[DFT (PBEsol)] In2TaNbN4 (space group P-6m2), neutral C_i, periodic cell with 32 atoms: density of electronic states g(E) within roughly 0.4 eV on either side of the Fermi level = 0.126 states/eV per atom
[rMS-RPBEl] MgLaCuZn (space group F-43m), neutral Zn-on-Mg antisite, 32-atom cell: density of electronic states g(E) within roughly 0.4 eV on either side of the Fermi level = 0.543 states/eV per atom
[BEEF-vdW] Mg2WRh3 (space group P4/mmm): density of electronic states g(E) within roughly 0.4 eV on either side of the Fermi level = 0.662 states/eV per atom
[HSEsol] GeSiCSn (space group Pm), neutral C vacancy (next to 1 Si), 32-atom cell: density of electronic states g(E) within roughly 0.4 eV on either side of the Fermi level = 0.127 states/eV per atom